Compound  Space group  Functional  Result
Pt (platinum)  I4/mmm  DFT (r2SCAN)  heat of formation 0.08 eV/atom
AgPd(BF<sub>4</sub>)<sub>2</sub>  C2/m  DFT (r2SCAN)  electron effective mass for density of states calculations 16 m₀; effective density of states in the conduction band at room temperature 1.6e+21 cm^-3; energy offset of the next same-spin conduction band 1.24 eV; energy of the opposite-spin conduction band minimum above the CBM 1.11 eV; m*<sub>DOS</sub>,h 28 m₀; valence-band effective DOS at room temperature 3.7e+21 cm^-3